First-principles data

- Cd3Y3Au2Ag (P-62m): r²SCAN single-crystal elastic constant C33 88.24 GPa, single-crystal elastic constant C44 43.36 GPa, Poisson's ratio νH in the Hill approximation 0.361, aggregate compressional wave velocity VP 3.614 km s⁻¹, transverse acoustic velocity vT in polycrystalline form 1.685 km s⁻¹, θD from elastic constants 199.7 K
- Zr4GaSi (P4/mcc): GGA-PBEsol single-crystal elastic constant C33 215.2 GPa, single-crystal elastic constant C44 101.0 GPa, Poisson's ratio νH in the Hill approximation 0.245, aggregate compressional wave velocity VP 5.831 km s⁻¹, transverse acoustic velocity vT in polycrystalline form 3.387 km s⁻¹, θD from elastic constants 417.4 K